First-principles data

| Crystal | Functional | Remark | Result |
|---|---|---|---|
| gas-phase reaction [ZnCl(SH)]2 → 2 ZnCl(SH) | CCSD(T)//PBE0-D3(BJ) | not checked against measurements | dissociation enthalpy at 298 K 99.1 kJ/mol |
| gas-phase reaction [Ag(OEt)]2 → 2 Ag(OEt) | CCSD(T)//PBE0-D3(BJ) | not checked against measurements | dissociation enthalpy at 298 K 181.0 kJ/mol |
| gas-phase reaction [GaCl2(OiPr)]2 → 2 GaCl2(OiPr) | r2SCAN-D4//PBE0-D3(BJ) | not checked against measurements | dissociation enthalpy at 298 K 234.8 kJ/mol |
| the gas-phase reaction [GaFCl2]2 → 2 GaFCl2 | ωB97M(2)//PBE0-D3(BJ) | - | dissociation enthalpy at 298 K 158.6 kJ/mol |
| the gas-phase reaction [GaCl2(SMe)]2 → 2 GaCl2(SMe) | r2SCAN-D4//PBE0-D3(BJ) | not checked against measurements | dissociation enthalpy at 298 K 159.0 kJ/mol |
| gas-phase reaction [Ga(NMe2)]2 → 2 Ga(NMe2) | ωB97M-V//PBE0-D3(BJ) | not checked against measurements | dissociation enthalpy at 298 K 82.7 kJ/mol; ΔG_rxn at 298 K and 1 bar 33 kJ/mol; ΔG_rxn at 500 K and 1 bar -3 kJ/mol; ΔG_rxn at 700 K and 1 bar -38 kJ/mol |
| gas-phase reaction Al2(C2H5)6 → 2 Al(C2H5)3 | ωB97M(2)//PBE0-D3(BJ) | not checked against measurements | enthalpy of dissociation at 298 K 87.9 kJ/mol |
| gas-phase reaction [LuF3]2 → 2 LuF3 | ωB97M(2)//PBE0-D3(BJ) | not checked against measurements | dissociation enthalpy at 298 K 274.4 kJ/mol |